1. rutile (O2Ti), vacancy–Ga defect pair (V_O–Ga_Ti), charge 0, spin 1/2, about C1 symmetry, nucleus: Ti with 6 O at 1.84 to 2.06 Å, 2.82 Å from the atom with the most spin: PBEsol on HSE06 geometries (remark: hardly checked against measurements for such a metal; the defect's images may have set the spin's place; much of the isotropic part may be the PAW potential's error; the orbital term is left out, and may be large) isotropic part of the ⁴⁷Ti hyperfine tensor 4.43 MHz